Calculated properties

## OH-terminated amorphous HfO₂ (6.7 OH nm⁻²), reaction C2H5S2* + H* → ethanedithiol at a full inhibitor layer of 1,2-ethanedithiol (bound by ethanedithiol + OH* → C2H5S2* + H2O; 3.3 per nm²), 1.19 nm² cell
r2SCAN+rVV10 results
remark: this method missed its lab check on layers' densities and losses; one patch of a glass that a learned potential made
energy barrier: 0.84 eV
reaction energy with products adsorbed: 0.65 eV
ΔE_rxn (separated products): 1.84 eV
byproduct desorption energy, E_des: 1.19 eV

## (0001) face of ruthenium with atomic oxygen adsorbed in one of every four hcp hollows (2×2 periodicity), reaction HfCp(NMe2)3 → Hf(NMe2)3* + C5H5* (HfCp(NMe2)3 = (cyclopentadienyl)tris(dimethylamido)hafnium), 1.01 nm² cell
optB88-vdW//r2SCAN+rVV10 results
remark: r2SCAN+rVV10 missed its lab check on barriers; crowded by its periodic images; from a constrained structure, not a true saddle; the adsorbed molecule has a nearly broken bond
surface reaction barrier starting from the adsorbed state: 0.70 eV

## amorphous WO₃ with 4.1 OH/nm² (model of the native oxide on W), reaction C4H10O3P* + H* → C4H10 + HO3P* at a full inhibitor layer of butylphosphonic acid (bound by BuPO3H2 + OH* → PC4H10O3* + H2O; 1.4 per nm²), 1.46 nm² cell
optB88-vdW//r2SCAN+rVV10 results
remark: r2SCAN+rVV10 missed its lab check on layers' densities and losses; a lower path may exist; one patch of a glass that a learned potential made
energy barrier: 2.65 eV

## amorphous RuO₂ film on Ru(0001) bearing 3.8 OH/nm² (model of the native oxide on Ru), reaction hexyne → C6H10* (in which the surface's O-H bond parts; hexyne = 3-hexyne), 1.57 nm² cell
optB88-vdW//r2SCAN+rVV10 results
remark: r2SCAN+rVV10 missed its lab check on barriers; its electronic state is in doubt; one patch of a glass that a learned potential made; the saddle covers only part of the step
surface reaction barrier starting from the adsorbed state: 0.82 eV
transition-state energy referenced to the reactants at infinite separation: -0.41 eV

## bare β-Mo2N(001), reaction SiMe3(NMe2) → SiMe3* + NMe2* (SiMe3(NMe2) = (dimethylamino)trimethylsilane), 1.44 nm² cell
r2SCAN+rVV10 results
remark: this method missed its lab check on barriers; r2SCAN+rVV10's magnetism here may be an artefact; the path was followed in a higher electronic state; the slab has a lower form
surface reaction barrier starting from the adsorbed state: 0.98 eV
transition-state energy referenced to the reactants at infinite separation: -0.65 eV

## clean Rh(111), reaction Ru(EtCp)2 → Ru(EtCp)* + EtCp* (Ru(EtCp)2 = bis(ethylcyclopentadienyl)ruthenium) at a full inhibitor layer of aniline (bound by aniline → C6H6N* + ½ H2; 3.0 per nm²), 0.99 nm² cell
rev-vdW-DF2//r2SCAN+rVV10 results
remark: not checked against measurements; an unconfirmed saddle; crowded by its periodic images; its electronic state is in doubt; r2SCAN+rVV10's magnetism here may be an artefact; the inhibitors move aside, over an unknown barrier
surface reaction barrier starting from the adsorbed state: 4.10 eV

## clean NiSi(010) (Pnma setting, b the shortest axis), reaction MoO2Cl2 → MoO2Cl* + Cl*, 1.13 nm² cell
optB88-vdW//r2SCAN+rVV10 results
remark: r2SCAN+rVV10 missed its lab check on barriers; a higher saddle may lie on the way; a structure isn't fully relaxed; includes a rearrangement of the surface; its electronic state is in doubt; the adsorbed molecule has a nearly broken bond; the path was followed in a higher electronic state; the saddle may be that of another motion; the slab has a lower form
surface reaction barrier starting from the adsorbed state: 1.16 eV

## OH-terminated amorphous Al₂O₃ (7.2 OH nm⁻²), reaction C8H11O3Si* + H* → C8H12O3Si at a full inhibitor layer of trimethoxy(phenyl)silane (bound by SiPh(OMe)3 + H* → SiC8H11O2* + CH4O; 1.8 per nm²), 1.11 nm² cell
rev-vdW-DF2//r2SCAN+rVV10 results
remark: r2SCAN+rVV10 missed its lab check on layers' densities and losses; one patch of a glass that a learned potential made; the slab has a lower form
energy barrier: 0.56 eV
reaction energy with products adsorbed: 0.54 eV
ΔE_rxn (separated products): 1.80 eV
byproduct desorption energy, E_des: 1.26 eV

## (101) face of α-cristobalite (SiO₂) bearing 4.9 NH₂ groups per square nanometer, reaction N-H* + MoOCl4 → N-MoOCl3* + HCl, 1.63 nm² cell
HSE06-D3(BJ)//r2SCAN+rVV10 results
remark: r2SCAN+rVV10 missed its lab check on barriers; the slab has a lower form; the surface is metastable, as it has a lower form
surface reaction barrier starting from the adsorbed state: 0.74 eV
transition-state energy referenced to the reactants at infinite separation: -0.63 eV

## Si(100)-(2×1), with one NH2 and one H on each dimer, and every NH2 on the same side of the row, reaction N-H* + Ru(dmbd)(CO)3 → N-Ru(CO)3(dmbd·H)* (Ru(dmbd)(CO)3 = tricarbonyl(2,3-dimethylbutadiene)ruthenium), 1.18 nm² cell
ωB97M-V//r2SCAN+rVV10 results
remark: r2SCAN+rVV10 missed its lab check on barriers; a lower path may exist
surface reaction barrier starting from the adsorbed state: 1.82 eV
transition-state energy referenced to the reactants at infinite separation: 1.16 eV

## clean TiN(100), reaction Ru(EtCp)(NC4H4) → C11H12NRu* + H* (by C-H scission, on the surface's metal atoms; Ru(EtCp)(NC4H4) = (ethylcyclopentadienyl)(pyrrolyl)ruthenium) at a full inhibitor layer of aniline (bound by aniline → C6H6N* + ½ H2; 4.5 per nm²), 1.78 nm² cell
r2SCAN+rVV10 results
remark: not checked against measurements; from a constrained structure, not a true saddle; its electronic state is in doubt; the inhibitors move aside, over an unknown barrier
surface reaction barrier starting from the adsorbed state: 4.77 eV

## amorphous TiO₂ substrate (OH coverage 4.1 nm⁻²) on which Mo(C₆H₆)₂ has reacted to give surface-bound Mo(C₆H₆) and free C₆H₆, reaction Mo(C6H6)* + H2 → Mo(H2)* + C6H6 (with the co-reactant's H-H bond parted), 1.46 nm² cell
optB88-vdW//r2SCAN+rVV10 results
remark: not checked against measurements; a lower path may exist; a spin crossing wasn't calculated; one patch of a glass that a learned potential made; the precursor's own reaction is doubtful
surface reaction barrier starting from the adsorbed state: 1.02 eV
transition-state energy referenced to the reactants at infinite separation: 0.48 eV

## β-Si3N4(0001) with 6.0 OH and 6.0 NH per nm², carrying the product of O-H* + Ru(PhEt)(Et-chd) → O-Ru(PhEt)(Et-chd·H)*, reaction Ru(PhEt)(Et-chd·H)* + H2 → RuH(PhEt)* + Et-chd·H2, 1.50 nm² cell
HSE06-D3(BJ)//r2SCAN+rVV10 results
remark: not checked against measurements; a lower path may exist; the slab has a lower form
surface reaction barrier starting from the adsorbed state: 0.69 eV
transition-state energy referenced to the reactants at infinite separation: 0.59 eV

## bare W(110), reaction Hf(MeCp)2Me2 → C14H19Hf* + H* (by C-H scission; Hf(MeCp)2Me2 = dimethylbis(methylcyclopentadienyl)hafnium) at a full inhibitor layer of acetic acid (bound by AcOH → C2H3O2* + ½ H2; 7.4 per nm²), less one molecule per cell,, 1.48 nm² cell
optB88-vdW//r2SCAN+rVV10 results
remark: not checked against measurements; its electronic state is in doubt
surface reaction barrier starting from the adsorbed state: 2.72 eV

## amorphous MoO₃ slab with a surface OH density of 4.1 per nm², modeling the native oxide on molybdenum, reaction O-H* + Mo(C6H6)2 → O-Mo(C6H6)(C6H6·H)*, 1.46 nm² cell
rev-vdW-DF2//r2SCAN+rVV10 results
remark: r2SCAN+rVV10 missed its lab check on barriers; a higher saddle may lie on the way; a lower path may exist; a structure isn't fully relaxed; an unconfirmed saddle; one patch of a glass that a learned potential made
surface reaction barrier starting from the adsorbed state: 1.19 eV
transition-state energy referenced to the reactants at infinite separation: -0.86 eV

## bare Mo(110), reaction Ru(cymene)(chd) → C16H21Ru* + H* (by C-H scission; Ru(cymene)(chd) = (1,3-cyclohexadiene)(p-cymene)ruthenium), 1.12 nm² cell
rev-vdW-DF2//r2SCAN+rVV10 results
remark: r2SCAN+rVV10 missed its lab check on barriers; crowded by its periodic images; the adsorbed molecule has a nearly broken bond
surface reaction barrier starting from the adsorbed state: 1.72 eV